one-shot HSE06 on r2SCAN+rVV10 orbitals and geometries gives an unsupported (101) thin film of I41/amd anatase TiO₂ with a thickness of 6 metal-atom layers (2×1 cell with bare faces: 2 La substituted for Ti, 1 V_O, 39 Å² cell, dopant layer = 2nd cation layer from the surface) (remark: the same calculation in r2SCAN+rVV10 missed its lab check) a dopant segregation energy (mid-film reference, negative when segregation is favored) of 0.045 eV per La.
LDA on r2SCAN+rVV10 geometries gives a free-standing (-111) film of 6 cation layers cut from monoclinic (P21/c) Hf0.5Zr0.5O2 (Hf and Zr in alternate planes, with 2 H2O taken up on each face, doped with 2 La for Hf and 1 O vacancy per 44 Å² cell, dopants in the second cation layer at the face with the higher vacuum level before doping) (remark: the same calculation in r2SCAN+rVV10 missed its lab check) a dopant segregation energy (mid-film reference, negative when segregation is favored) of -0.211 eV per La.
LDA on r2SCAN+rVV10 geometries gives an unsupported 6-cation-layer slab model of the (111) surface of cubic fluorite CeO₂ (Fm-3m) (1×2 cell with bare faces: 2 La substituted for Ce, 1 V_O, 102 Å² cell, dopant layer = 2nd cation layer from the surface) (remark: the same calculation in r2SCAN+rVV10 missed its lab check) a dopant segregation energy (mid-film reference, negative when segregation is favored) of -0.215 eV per La.